DFT results

## c-In2O3, point defect F(i), charge -1, no free-carrier scattering
HSE06 (partly with r2SCAN force constants) + T-matrix and Boltzmann transport results
remark: the same calculation in r2SCAN missed its lab check on dopants that give free carriers; the defect's scattering is probably a little low
defect concentration giving Δκ_L/κ_L,0 = −10% at room temperature: 1.9e+20 cm⁻³

## MgO in Fm-3m, Pt on Mg's site, neutral, 2 unpaired electrons
HSE06 (partly with r2SCAN force constants) + T-matrix and Boltzmann transport results
remark: the same calculation in r2SCAN missed its lab check; leaves out scattering by the defect's spin or reorientation
defect concentration giving Δκ_L/κ_L,0 = −10% at room temperature: 1.7e+19 cm⁻³
defect concentration giving Δκ_L/κ_L,0 = −50% at room temperature: 2.9e+20 cm⁻³

## 3C-SiC in F-43m, Sb on C's site, charge +1, no free-carrier scattering
r2SCAN + T-matrix and Boltzmann transport results
remark: this method missed its lab check on dopants that give free carriers; the defect's scattering is probably a little low; may not be converged in the phonon mesh
defect concentration giving Δκ_L/κ_L,0 = −10% at room temperature: 1.6e+18 cm⁻³
defect concentration giving Δκ_L/κ_L,0 = −50% at room temperature: 4.2e+19 cm⁻³

## zinc blende BP in F-43m, No. 216, B vacancy, charge -3, no free-carrier scattering
PBEsol (partly with r2SCAN force constants) + T-matrix and Boltzmann transport results
remark: the same calculation in r2SCAN missed its lab check on dopants that give free carriers; from a small supercell, whose images affect the defect strongly; a lower structure may have been missed; this charge state may not be the stable one
defect concentration giving Δκ_L/κ_L,0 = −10% at room temperature: 1.8e+18 cm⁻³
defect concentration giving Δκ_L/κ_L,0 = −50% at room temperature: 3.3e+19 cm⁻³

## ZnInGaO4 in R3m, No. 160, point defect P(Ga), ordered model, charge +2, no free-carrier scattering, averaged over directions
r2SCAN + T-matrix and Boltzmann transport results
remark: this method missed its lab check on dopants that give free carriers; the defect's scattering is probably a little low; the real, disordered material conducts heat much less well
defect concentration giving Δκ_L/κ_L,0 = −10% at room temperature: 6e+19 cm⁻³

## zinc blende BN, point defect Mg(B), charge +1, 2 unpaired electrons, no free-carrier scattering
r2SCAN + T-matrix and Boltzmann transport results
remark: this method missed its lab check on dopants that give free carriers; the defect's scattering is probably a little low; leaves out scattering by the defect's spin or reorientation; rough, as its spin state depends on the k-points; sensitive to a small gap between the defect's levels
defect concentration giving Δκ_L/κ_L,0 = −10% at room temperature: 3.6e+18 cm⁻³
defect concentration giving Δκ_L/κ_L,0 = −50% at room temperature: 7e+19 cm⁻³

## zinc-blende InP in F-43m, Na on In's site, charge -2, no free-carrier scattering
HSE06 (partly with r2SCAN force constants) + T-matrix and Boltzmann transport results
remark: the same calculation in r2SCAN missed its lab check on dopants that give free carriers; the defect's scattering is probably a little low
defect concentration giving Δκ_L/κ_L,0 = −10% at room temperature: 1.3e+18 cm⁻³
defect concentration giving Δκ_L/κ_L,0 = −50% at room temperature: 2.2e+19 cm⁻³

## beta-Ga2O3, O vacancy, fourfold O site, neutral, averaged over directions
r2SCAN + T-matrix and Boltzmann transport results
remark: this method missed its lab check; a lower structure may have been missed; this charge state may not be the stable one
defect concentration giving Δκ_L/κ_L,0 = −10% at room temperature: 4.2e+19 cm⁻³
defect concentration giving Δκ_L/κ_L,0 = −50% at room temperature: 7.9e+20 cm⁻³